First-principles data

an isolated pair of neutral Ca and Os atoms, lowest electronic state found, spin-unrestricted | scalar-relativistic r²SCAN | N↑ − N↓ at 0.7 Å separation 0.00 | N↑ − N↓ at 0.8 Å separation 0.00 | N↑ − N↓ at 0.9 Å separation 0.00 | N↑ − N↓ at 1 Å separation 0.00 | N↑ − N↓ at 1.1 Å separation 0.00 | N↑ − N↓ at 1.2 Å separation 0.00
pair of neutral Ca and Pt atoms in vacuum, lowest electronic state found, unrestricted calculation | scalar-relativistic r²SCAN | N↑ − N↓ at 1.3 Å separation 0.00 | N↑ − N↓ at 1.4 Å separation 0.00 | N↑ − N↓ at 1.5 Å separation 0.00 | N↑ − N↓ at 1.6 Å separation 0.00 | N↑ − N↓ at 1.8 Å separation 0.00 | N↑ − N↓ at 2 Å separation 0.00
an isolated pair of neutral Li and Mn atoms, lowest electronic state found, spin-unrestricted | scalar-relativistic LDA (remark: unlike r2SCAN's) | N↑ − N↓ at 1.3 Å separation 2
isolated neutral Xe–Xe atom pair, lowest electronic state found, unrestricted calculation | scalar-relativistic MP2 (remark: unlike r2SCAN's) | N↑ − N↓ at 0.9 Å separation 0.00 | N↑ − N↓ at 1.5 Å separation 0.00 | N↑ − N↓ at 1.6 Å separation 0.00
an isolated pair of neutral Mn and Te atoms, lowest electronic state found, spin-unrestricted | scalar-relativistic PBE0 (remark: unlike r2SCAN's) | N↑ − N↓ at 0.35 Å separation 3 | N↑ − N↓ at 1 Å separation 1
pair of neutral Co and Sr atoms in vacuum, lowest electronic state found, unrestricted calculation | scalar-relativistic CCSD(T) (remark: unlike r2SCAN's) | N↑ − N↓ at 2.2 Å separation 3
an isolated pair of neutral H and Ir atoms, lowest electronic state found, spin-unrestricted | scalar-relativistic r²SCAN (remark: spin-contaminated, so the true ground state's may differ) | N↑ − N↓ at 0.6 Å separation 0.00 | N↑ − N↓ at 0.7 Å separation 0.00 | N↑ − N↓ at 0.8 Å separation 0.00
isolated neutral Mo–Mo atom pair, lowest electronic state found, unrestricted calculation | scalar-relativistic CCSD(T) (remark: unlike r2SCAN's) | N↑ − N↓ at 0.45 Å separation 0.00 | N↑ − N↓ at 0.5 Å separation 0.00 | N↑ − N↓ at 0.6 Å separation 0.00 | N↑ − N↓ at 0.7 Å separation 0.00
pair of neutral Al and P atoms in vacuum, lowest electronic state found, unrestricted calculation | scalar-relativistic r²SCAN (remark: spin-contaminated, so the true ground state's may differ) | N↑ − N↓ at 0.125 Å separation 0.00 | N↑ − N↓ at 0.3 Å separation 2 | N↑ − N↓ at 0.5 Å separation 0.00
pair of neutral Ti and Ba atoms in vacuum, lowest electronic state found, unrestricted calculation | scalar-relativistic r²SCAN | N↑ − N↓ at 0.8 Å separation 0.00 | N↑ − N↓ at 0.9 Å separation 0.00 | N↑ − N↓ at 1 Å separation 2 | N↑ − N↓ at 1.1 Å separation 2 | N↑ − N↓ at 1.2 Å separation 4 | N↑ − N↓ at 1.3 Å separation 4
pair of neutral Cr and Hg atoms in vacuum, lowest electronic state found, unrestricted calculation | scalar-relativistic Hartree-Fock (remark: unlike r2SCAN's) | N↑ − N↓ at 0.4 Å separation 2 | N↑ − N↓ at 0.45 Å separation 2 | N↑ − N↓ at 0.5 Å separation 2 | N↑ − N↓ at 1 Å separation 4 | N↑ − N↓ at 1.1 Å separation 4
pair of neutral Se and Sn atoms in vacuum, lowest electronic state found, unrestricted calculation | scalar-relativistic PBE0 (remark: unlike r2SCAN's) | N↑ − N↓ at 0.5 Å separation 2
pair of neutral Si and Ca atoms in vacuum, lowest electronic state found, unrestricted calculation | scalar-relativistic r²SCAN | N↑ − N↓ at 0.15 Å separation 2 | N↑ − N↓ at 0.2 Å separation 2 | N↑ − N↓ at 0.25 Å separation 2 | N↑ − N↓ at 0.3 Å separation 2 | N↑ − N↓ at 0.35 Å separation 0.00 | N↑ − N↓ at 0.4 Å separation 0.00
pair of neutral Ir and Pb atoms in vacuum, lowest electronic state found, unrestricted calculation | scalar-relativistic ωB97M-V (remark: unlike r2SCAN's) | N↑ − N↓ at 0.45 Å separation 3
pair of neutral Ar and La atoms in vacuum, lowest electronic state found, unrestricted calculation | scalar-relativistic ωB97M-V (remark: unlike r2SCAN's) | N↑ − N↓ at 0.3 Å separation 3 | N↑ − N↓ at 0.35 Å separation 3 | N↑ − N↓ at 1.2 Å separation 3 | N↑ − N↓ at 3 Å separation 1 | N↑ − N↓ at 3.25 Å separation 1 | N↑ − N↓ at 3.5 Å separation 1
an isolated pair of neutral Li and Ba atoms, lowest electronic state found, spin-unrestricted | scalar-relativistic r²SCAN | N↑ − N↓ at 1.4 Å separation 3 | N↑ − N↓ at 1.5 Å separation 3 | N↑ − N↓ at 1.6 Å separation 3 | N↑ − N↓ at 1.8 Å separation 3 | N↑ − N↓ at 2 Å separation 3 | N↑ − N↓ at 2.2 Å separation 3